Formula & Space group & Method & Remark & Calculated band gap [eV] & observed \\
\hline
trirutile-type magnesium bismuthate & - & r2SCAN+U & - & 0.10 & optical gap 1.61 eV (diffuse reflectance) \\
Sc2GeTe4 & Imma & HSE06 & - & 1.01 & - \\
ordered Mg0.5Cd0.5Se & Pna2_1 & HSE06 & - & 2.64 & - \\
RbNpO3 & Pm-3m & r2SCAN+rVV10 & - & 0.76 & - \\
Ba4Zr3O10 & I4/mmm & G0W0 with spin-orbit coupling & - & 5.23 & - \\
Cs8Cd7In8RuF48 & Cm & HSE06 & - & 2.48 & - \\
caesium hexafluorobismuthate & R-3 & HSE06 & - & 5.31 & - \\
fluorosulfonyl azide & Cc & HSE06 & - & 6.07 & - \\
AgPb27Ti2O33 & P1 & r2SCAN+rVV10 & - & 0.68 & - \\
Tm6WO12 & R-3 & r2SCAN+rVV10 & 4f levels left out & 3.36 & - \\
Bi2O2S & Pnnm & HSE06 & - & 1.58 & - \\
ordered TiIn0.2Al0.8 & P4/mmm & r2SCAN & - & 0.00 & - \\
AlSiS & R-3m & HSE06 & - & 1.49 & - \\
NiV11O18 & P1 & HSE06 & - & 1.84 & - \\
lanthanum copper oxysulfide & P4/nmm & HSE06 & - & 2.89 & band gap 3.1 eV (ZrCuSiAs type, direct) \\
antiperovskite Sr3SnO & Pm-3m & HSEsol & - & 0.08 & - \\